We ran SevenNet-0 (machine-learned potential) on orthorhombic cobalt nickel palladium silicide CoNi2PdSi8 (space group #25) and found that its shear modulus (Hill average) is 17.03 GPa, its Young's modulus (Hill average) is 49.21 GPa, its highest zone-centre vibration of the computed cell is 362.6 cm⁻¹, its energy of mixing from CoNi3Si8 and CoPd3Si8 in the Pmmm structure is 4.378 meV/atom, its Poisson's ratio (Hill average) is 0.445 and its longitudinal speed of sound in a polycrystal is 5.823 km/s. We ran PET-MAD-S 1.6 (machine-learned potential) on orthorhombic ordered In0.75Al0.25As0.625P0.125Sb0.25 (space group #44) and found that its shear modulus (Hill average) is 25.70 GPa, its Young's modulus (Hill average) is 66.70 GPa, its highest zone-centre vibration of the computed cell is 339.2 cm⁻¹, its energy of mixing from In3AlP3Sb and In3AlAs3Sb in the Amm2 structure is 0.551 meV/atom, its Poisson's ratio (Hill average) is 0.298 and its Vickers hardness (empirical estimate) is 3.880 GPa. We ran MACE-MPA-0+D3(BJ) (machine-learned potential) on tetragonal potassium strontium calcium phosphide K5SrCaP3 (space group #119) and found that its shear modulus (Hill average) is 16.73 GPa, its Young's modulus (Hill average) is 41.52 GPa, its highest zone-centre vibration of the computed cell is 229.5 cm⁻¹, its Poisson's ratio (Hill average) is 0.241, its longitudinal speed of sound in a polycrystal is 4.632 km/s and its transverse speed of sound in a polycrystal is 2.707 km/s. When Na3LiCr2O8 (space group Amm2) is calculated with PET-OMAD-S (machine-learned potential), the shear modulus (Hill average) is 16.47 GPa, the Young's modulus (Hill average) is 43.29 GPa, the highest zone-centre vibration of the computed cell is 966.2 cm⁻¹ and the energy of mixing from Na2CrO4 and Li2CrO4 in the Cmcm structure is 15.20 meV/atom. When tetragonal SnWO4 (tin tungstate) (space group #109) is calculated with PET-OMat-S (machine-learned potential) (remark: doubtful: the cell is unstable against strain in DFT), the shear modulus (Hill average) is 74.83 GPa, the Young's modulus (Hill average) is 199.3 GPa, the Poisson's ratio (Hill average) is 0.332, the longitudinal speed of sound in a polycrystal is 6.042 km/s, the transverse speed of sound in a polycrystal is 3.033 km/s and the elastic Debye temperature is 436.7 K. We ran PBEsol on fcc palladium and found that its shear modulus (Hill average) is 51.29 GPa, its Young's modulus (Hill average) is 142.0 GPa, its elastic constant C11 is 243.3 GPa, its elastic constant C12 is 186.1 GPa, its elastic constant C44 is 75.82 GPa and its Drude plasma energy (mean over directions) is 7.461 eV. Experimentally, it has a shear modulus of 43.6 GPa (fcc, 298 K, annealed), a Young's modulus of 113 GPa (fcc), a C11 of 227 GPa (cubic, single crystal, 298 K, adiabatic), a C12 of 173 GPa (single crystal, 298 K), a C44 of 71.6 GPa (single crystal, 298 K) and a plasma energy of 5.67 eV (from infrared Drude fit, optical). We ran PBEsol on SnSi5Ge6 (space group Pm) and found that its shear modulus (Hill average) is 51.04 GPa and its Young's modulus (Hill average) is 124.7 GPa. When orthorhombic ordered Ta0.5Nb0.5WMo (space group #38) is calculated with SevenNet-0 (machine-learned potential), the shear modulus (Hill average) is 31.27 GPa and the Young's modulus (Hill average) is 89.85 GPa. When Si2SnGe (space group Pmm2) is calculated with r²SCAN, the shear modulus (Hill average) is 49.74 GPa and the Young's modulus (Hill average) is 121.5 GPa. When cubic ordered Sn0.75Si0.25C (space group #215) is calculated with PET-OMat-S (machine-learned potential), the shear modulus (Hill average) is 100.3 GPa, the Young's modulus (Hill average) is 243.7 GPa, the highest zone-centre vibration of the computed cell is 660.5 cm⁻¹, the energy of mixing from SiC and SnC in the F-43m structure is 68.28 meV/atom, the Poisson's ratio (Hill average) is 0.215 and the Vickers hardness (empirical estimate) is 15.14 GPa. We ran PET-OMat-S (machine-learned potential) on cubic V12FeCoNi2 intermetallic (space group #202) and found that its shear modulus (Hill average) is 90.30 GPa, its Young's modulus (Hill average) is 233.9 GPa, its highest zone-centre vibration of the computed cell is 346.2 cm⁻¹, its energy of mixing from V6CoNi and V6FeNi in the Pm-3 structure is -1.195 meV/atom, its Poisson's ratio (Hill average) is 0.295 and its longitudinal speed of sound in a polycrystal is 6.692 km/s. We ran PBEsol on Y2ZnS4 (space group Fd-3m) and found that its shear modulus (Hill average) is 29.78 GPa, its Young's modulus (Hill average) is 78.63 GPa, its elastic constant C11 is 105.5 GPa, its elastic constant C12 is 56.51 GPa, its elastic constant C44 is 33.92 GPa and its Poisson's ratio (Hill average) is 0.320. We ran PBE on orthorhombic scandium aluminum nitride Sc2AlN3 (space group #71) and found that its shear modulus (Hill average) is 148.0 GPa and its Young's modulus (Hill average) is 358.9 GPa. We ran PET-OMat-S (machine-learned potential) on monoclinic BAlAsSb (space group #8) and found that its shear modulus (Hill average) is 44.19 GPa, its Young's modulus (Hill average) is 109.5 GPa and its highest zone-centre vibration of the computed cell is 568.8 cm⁻¹. When tetragonal Ta2WRu intermetallic (space group #123) is calculated with MACE-MPA-0 (machine-learned potential), the shear modulus (Hill average) is 116.3 GPa, the Young's modulus (Hill average) is 307.2 GPa, the elastic constant C11 is 465.7 GPa, the elastic constant C12 is 199.7 GPa, the elastic constant C13 is 191.2 GPa and the elastic constant C33 is 473.9 GPa. When trigonal Sr4Li4AlSn3 intermetallic (space group #156) is calculated with SevenNet-l3i5 (machine-learned potential), the shear modulus (Hill average) is 13.96 GPa, the Young's modulus (Hill average) is 35.61 GPa, the highest zone-centre vibration of the computed cell is 293.2 cm⁻¹, the energy of mixing from SrLiSn and SrLiAl in the P63/mmc structure is -6.972 meV/atom, the Poisson's ratio (Hill average) is 0.275 and the longitudinal speed of sound in a polycrystal is 3.506 km/s.